[r²SCAN] YCuO2 in C2/m, #12: static dielectric constant = 10.3
[PBEsol] TlTeS in P1, #1, (001) in-plane biaxial strain of +2.25% (remark: doubtful): static dielectric constant = 46.8